First-principles data

Task: estimate the PBEsol result for VWRhPd (space group No. 47).
Answer: density 13.19 g cm⁻³, average distance from each atom to its closest neighbor 2.676 Å, unit-cell parameter a 3.747 Å, b-axis length 3.823 Å, unit-cell parameter c 3.904 Å and avg. NN distance at the Pd site (12 neighbors) 2.705 Å

Task: estimate the r²SCAN+SOC result for Hf2RuCu (space group Fm-3m).
Answer: average DOS within approximately ±0.2 eV of the Fermi level 0.653 states/eV per atom and mean Fermi velocity ⟨v$_F$⟩ 3.671 10⁵ m/s

Task: estimate the r2SCAN result for SrYAl$_4$ (space group No. 216).
Answer: average DOS within approximately ±0.2 eV of the Fermi level 0.542 states/eV per atom

Task: estimate the LDA result for Sc$_4$PSe$_3$ (space group No. 221) (-1% isotropic strain within the (111) plane).
Answer: strain-induced change in total energy 1.793 meV atom⁻¹ and average in-plane normal stress (+ tensile, − compressive) -1.546 GPa